Simulation summary

crystal; space group; system; theory; remark; result
Zr₄Pd₃PtSnGeSi₂; Cm, no. 8; -; PET-MAD-S 1.6 (machine-learned potential); -; "highest zone-centre vibration of the computed cell 297.3 cm⁻¹; energy of mixing from Zr4Pt4SnGeSi2 and Zr4Pd4SnGeSi2 in the Pm structure 5.164 meV/atom"
YNiGa; Pnma, no. 62; neutral Ni-on-Y antisite (NiY), 24-site supercell; HSE; -; density of states within about 0.4 eV of the Fermi level 0.483 states/eV per atom
BaCu₂Al₃; P6/mmm, no. 191; neutral interstitial Al (Alᵢ), 36-site supercell; HSE; doubtful: a label or description may not fit the structure that was computed; density of states within about 0.4 eV of the Fermi level 0.270 states/eV per atom
Cd₂HgZn₃Se₆; Cm, no. 8; neutral Se vacancy (VSe) (next to 2 Cd and 2 Zn), supercell size: 36 atoms, reference: pure elements; rMS-RPBEl; doubtful: it includes the strain energy of another functional's geometry; formation energy 2.29 eV
SrMg₆Ga₂; P4/mmm, no. 123; In at the Mg position (InMg) (site 1 of 3), sublattice concentration 1/24; HSE; -; density of states within about 0.4 eV of the Fermi level 0.325 states/eV per atom
YSc₂Cu; -; thin (110)-oriented layer, thickness ≈ 8 Å, indices referred to the ordered cell; MS0; -; work function 3.38 eV
CuAlSTe; I2₁2₁2₁, no. 24; Cl at the S position (ClS), sublattice concentration 1/8; r²SCAN; -; substitution energy 1.63 eV
MgPt₂Ga; P4/mmm, no. 123; Ag at the Pt position (AgPt), sublattice concentration 1/16; GGA-PBEsol; -; substitution energy 1.49 eV